DFT results

At the r²SCAN level, a Cu substitutional on Ni (Cu_{Ni}) (site 2 of 3) in Ni5Al [#65] (sublattice concentration 1/30) shows a D(E) averaged from about 0.4 eV below to about 0.4 eV above E_F of 0.831 states/eV per atom, a spin polarization near E_F of -52.27 %, a cell spin magnetic moment of 12.47 Bohr magnetons and a maximum spin magnetic moment on a single atom of 0.546 Bohr magnetons.
At the PBEsol level, Sr2Pt3AgAl4 [P-4m2] shows a D(E) averaged from about 0.4 eV below to about 0.4 eV above E_F of 0.545 states/eV per atom.
At the HSE06 level, a neutral Ta vacancy in TaCoSi [Pnma] (24-atom cell) shows a D(E) averaged from about 0.4 eV below to about 0.4 eV above E_F of 0.369 states/eV per atom.
According to HSE06, a Fe substitutional on Cr (Fe_{Cr}) in Ba3Cr2O8 [#166] (sublattice concentration 1/4) has a D(E) averaged from about 0.4 eV below to about 0.4 eV above E_F of 0.004 states/eV per atom, a cell spin magnetic moment of 6 Bohr magnetons and a maximum spin magnetic moment on a single atom of 3.096 Bohr magnetons.
At the PBEsol level, body-centered cubic V shows a D(E) averaged from about 0.4 eV below to about 0.4 eV above E_F of 1.633 states/eV per atom.
At the r²SCAN level, Al substituting for Bi in La$_2$BiO$_2$ [I4/mmm] (1 out of 5) shows a D(E) averaged from about 0.4 eV below to about 0.4 eV above E_F of 0.292 states/eV per atom.
According to HSE12s, neutral antisite Zn on the Ga sublattice (Zn_{Ga}) (site 1 of 3) in Ca2Cu3ZnGa4 [#115] (supercell of 30 atoms) has a D(E) averaged from about 0.4 eV below to about 0.4 eV above E_F of 0.341 states/eV per atom.
According to LDA, AmSb [#166] has a D(E) averaged from about 0.4 eV below to about 0.4 eV above E_F of 2.285 states/eV per atom and a maximum spin magnetic moment on a single atom of 6.141 Bohr magnetons.
At the LDA level, BaRuRhP2 [#119] shows a D(E) averaged from about 0.4 eV below to about 0.4 eV above E_F of 0.413 states/eV per atom.
At the PBEsol level, a neutral Ge vacancy (site 1 of 5) in SnGe11 [C222] (24-atom cell) shows a D(E) averaged from about 0.4 eV below to about 0.4 eV above E_F of 0.253 states/eV per atom.
At the LDA level, a Cu substitutional on Mn (Cu_{Mn}) in TiMoMn4 [#216] (sublattice concentration 1/16) shows a D(E) averaged from about 0.4 eV below to about 0.4 eV above E_F of 1.341 states/eV per atom.
According to v2-sregTM, neutral antisite In on the As sublattice (In_{As}) (next to 2 B) in InB5P3As3 [#8] (supercell of 36 atoms) has a D(E) averaged from about 0.4 eV below to about 0.4 eV above E_F of 0.039 states/eV per atom.
According to PBEsol, a neutral missing Nb atom (v_{Nb}) (next to 8 Nb) in Nb3Rh [#123] (supercell of 32 atoms) has a D(E) averaged from about 0.4 eV below to about 0.4 eV above E_F of 0.936 states/eV per atom.
According to PBEsol, Co4CN [#43] has a D(E) averaged from about 0.4 eV below to about 0.4 eV above E_F of 0.922 states/eV per atom and a mixing energy relative to Co2N and Co2C in the Pnnm structure of -8.571 meV per atom.
According to r²SCAN, Ti substituting for Mo (site 3 of 4) in Nb3Mo13 [Pm-3m] (1 in 26) has a D(E) averaged from about 0.4 eV below to about 0.4 eV above E_F of 0.513 states/eV per atom.
According to PBEsol, a neutral missing Sr atom (v_{Sr}) (14-fold site) in Sr3Ag2 [#148] (supercell of 30 atoms) has a D(E) averaged from about 0.4 eV below to about 0.4 eV above E_F of 0.699 states/eV per atom.